## Na2CdTiO4 in I-4, no. 82
r²SCAN+D3(BJ)-ATM results
V/N: 14.8 A^3/atom